DFT results

Compound  Space group  Case  Functional  e²qQ/h for ¹¹B [MHz]  Spin-up minus spin-down electron count in the atom's Voronoi cell [electrons]
BN  F-43m  vacancy–sulfur defect pair (VB–SN), charge -1, spin 1/2, about C3v symmetry, nucleus: B with 4 N at 1.49 to 1.58 Å, 2.83 Å from the atom with the most spin, mean of 6 alike  r2SCAN on HSE06 geometries  -0.94  -0.003